Simulation summary

According to LDA, Ir2Si3 [P-3m1] (remark: without LO-TO splitting) has a highest Γ-point phonon frequency of 360 cm^-1.
At the PET-MAD-S 1.6 (machine-learned potential) level, tetragonal Nb2 V1 W3 [#123] (remark: without LO-TO splitting) shows a highest Γ-point phonon frequency of 280 cm^-1.
At the vdW-DF3-opt2 level, trigonal H2 I1 La1 [#164] (remark: without LO-TO splitting) shows a highest Γ-point phonon frequency of 1048 cm^-1.
According to r2SCAN, V2Ni [Fmmm] (-1% biaxial strain in the (010) plane) (remark: without LO-TO splitting) has a highest Γ-point phonon frequency of 303 cm^-1.
According to HSE06, cubic Co2 Mn1 Sn1 [#225] (-3% biaxial strain in the (001) plane) (remark: doubtful; without LO-TO splitting) has a highest Γ-point phonon frequency of 236 cm^-1.
At the PBEsol level, tetragonal Ba4 Hg1 [#87] (on the lattice of Ba4Zn) (remark: without LO-TO splitting) shows a highest Γ-point phonon frequency of 88 cm^-1.
At the MACE-MPA-0 (machine-learned potential) level, monoclinic As3 Cu2 Sb1 Sn2 [#5] (remark: without LO-TO splitting) shows a highest Γ-point phonon frequency of 231 cm^-1.
According to PET-OMAD-S+D3(BJ) (machine-learned potential), Ga5PAs4 [I-4m2] (on the lattice of In5PAs4) (remark: without LO-TO splitting) has a highest Γ-point phonon frequency of 283 cm^-1.